r2SCAN run on Sr₄SbBr₅ (C2/m, monoclinic), (010)-oriented surface, 9.2 Å film finished: electron affinity = 2.41 eV
vdW-DF-cx run on SrZrSe₃ (Pnma, orthorhombic), (010)-oriented surface, 7.9 Å film finished: electron affinity = 3.84 eV
HSE06 run on MgHg₃S₃Se (R3m, rhombohedral), (112̄0)-oriented surface, 6.3 Å film finished: electron affinity = 4.08 eV
PBEsol+D3(BJ) run on CdHg₃ZnTe₅ (R3m, rhombohedral), (112̄0)-oriented surface, 9.1 Å film finished: electron affinity = 4.15 eV